Calculated properties

Formula & Symmetry & Functional & Minimum optical phonon frequency ω_min at the Γ point (imaginary modes negative) [1/cm] \\
\hline
Ge3Si3C2 & R3m & r2SCAN & 73.27 \\